a shorted capacitor of wurtzite Al0.67Sc0.33N (0001) between Pt(111) electrodes, 8 cation planes thick, ordered alloy with zigzag chains of the rarer cation, fcc Pt strained to fit the film, abrupt single-domain model, with Ru in place of the metal of the electrode's first plane at its top interface, polarized away from the top interface, at the interface that the polarization points away from by r²SCAN+rVV10 (remark: not checked against measurements; an electrode reconstructed) -> areal density of N(film)–Ru(electrode) contacts 14.5 per nm², minimum N(film)–Ru(electrode) interatomic distance d$_{min}$ 2.03 Å, interatomic distance averaged over N(film)···Ru(electrode) contacts 2.14 Å, areal density of Sc(film)–Ru(electrode) contacts 14.5 per nm², minimum Sc(film)–Ru(electrode) interatomic distance d$_{min}$ 2.68 Å, interatomic distance averaged over Sc(film)···Ru(electrode) contacts 3.11 Å